Calculated properties

| Compound | Case | Method | Remark | O 1s BE shift (initial state only) vs. mean O BE of the defect-free film [eV] | Initial-state O 1s core-level binding energy shift relative to the same atom in the defect-free structure [eV] |
|---|---|---|---|---|---|
| InGaZnO$_{4}$ in the amorphous phase | O atom (bonded to 2 In, 1 Ga and 1 Zn; 3.27 Å from the defect) at an O vacancy holding one H (charge +1; as H on metal; the missing O was bonded to 1 Ga and 3 Zn; nearest metals Zn at 1.8 Å, Zn at 1.9 Å, Zn at 2.6 Å, Ga at 3.0 Å and In at 3.4 Å) | r2SCAN | not checked against measurements; a learned potential made the glass; without the cell's charged background, about 0.2 eV higher per unit of positive charge; with the core hole its sign may differ | 0.08 | -0.04 |